low-cristobalite SiO$_{2}$(101) carrying 4.9 single silanol (≡Si–OH) sites per nm², etch step (*O)3Si(NH2) + HCl(g) → (*O)3SiCl + NH3(g) (HCl replacing NH2), 1.63 nm² surface cell by HSE06-D3(BJ)//r²SCAN+rVV10 with a CCSD(T) cluster correction (remark: r2SCAN+rVV10 missed its lab check on barriers; a higher saddle may lie on the way; the saddle covers only a later part of the step) => reaction barrier measured from the adsorbed initial state 0.68 eV
(0001) face of beta-Si$_{3}$N$_{4}$ bearing 6.0 fluorine atoms and 6.0 NH groups per square nanometer, etch step (*N)SiF3 + HF(g) + HF(g) → *NH + HF(g) + SiF4(g) (HF breaking the last Si-N back bond, with a second HF as the proton's relay; once the site has reacted with 2 HF), 1.50 nm² surface cell by HSE06-D3(BJ)//r²SCAN+rVV10 (remark: r2SCAN+rVV10 missed its lab check on barriers) => reaction barrier measured from the adsorbed initial state 1.40 eV, E(TS) − E(separated reactants) 0.61 eV, backward barrier from the surface-bound products 1.93 eV
H-Ge(110) surface with each top Ge atom singly terminated, etch step (*Ge)(*GeH)GeBr2 + HBr(g) → (*Ge)GeBr3 + *GeH2 (HBr breaking the Ge-Ge chain bond; once the site has reacted with 1 HBr), 1.36 nm² surface cell by rev-vdW-DF2//r²SCAN+rVV10 (remark: r2SCAN+rVV10 missed its lab check on barriers; other bonds change too) => reaction barrier measured from the adsorbed initial state 0.73 eV, E(TS) − E(separated reactants) 0.48 eV, reverse activation energy 0.86 eV, overall energy barrier (largest rise from any state to a later one) 0.73 eV